Calculated properties

hexagonal molybdenum dinitride (P6<sub>3</sub>/mmc), at p = 20 GPa
functional: r²SCAN
mean atomic volume: 9.0 Å3/atom